crystal & space group & case & functional & remark & result \\
\hline
BaGa & P6$_3$/mmc, hexagonal & point defect v$_{\mathrm{Ga}}^{0}$, Ba-rich limit, 24-atom supercell & hybrid DFT (HSE06) & doubtful: it includes the strain energy of another functional's geometry & energy of formation -0.25 eV \\
LaZnGa$_3$ & P2$_1$/m, monoclinic & - & DFT (PBEsol) & - & min. internuclear distance 2.458 Å \\
LaSc5Al4 & P4/mmm & - & PET-OMAD-S (machine-learned potential) & - & cell volume per atom 20.8 Å^3/atom \\
Ni2Au3CuSn6 & P-31m & (11-20) surface, 10.7 Å film & DFT (r2SCAN) & - & surface energy per unit area 0.88 J/m2 \\
BaZnGa & P$\bar{6}$m2, hexagonal & point defect Si$_{\mathrm{Ga}}$, substituted fraction x = 1/8 & hybrid DFT (HSE06) & - & electronic DOS in a window of about ±0.4 eV centered on the Fermi energy 0.567 states/eV per atom \\
MgSnO2 & Aem2 & neutral O interstitial, 32-atom cell, from the pure elements & DFT (r2SCAN) & doubtful: it includes the strain energy of another functional's geometry & energy of formation -0.81 eV \\
Hf$_2$Zr$_3$Rh$_3$ & Immm, orthorhombic & (100) surface, 8.5 Å thick & hybrid DFT (HSE06) & - & electronic DOS in a window of about ±0.2 eV centered on the Fermi energy 0.480 states/eV per atom \\
Mg$_4$HfSnO$_8$ & F$\bar{4}$3m, cubic & point defect Bi$_{\mathrm{Sn}}$, substituted fraction x = 1/4 & hybrid DFT (HSE06) & doubtful: it includes the strain energy of another functional's geometry & ΔE$_{sub}$ 2.74 eV \\
Y2C2Se & P-1 & Ta substituting for Y, 1 in 12 & DFT (r2SCAN) & - & electronic DOS in a window of about ±0.4 eV centered on the Fermi energy 0.294 states/eV per atom \\
L10 VRh & - & point defect Ru$_{\mathrm{V}}$, substituted fraction x = 1/16 & DFT (PBEsol) & - & ΔE$_{sub}$ 0.23 eV \\
Zr$_5$CdPb$_3$ & P6$_3$/mcm, hexagonal & - & BEEF-vdW & - & cell volume per atom 23.3 Å^3/atom \\
TiNbAl & P6$_3$/mmc, hexagonal & - & hybrid DFT (HSE06) & - & calculated E$_g$ 0.00 eV \\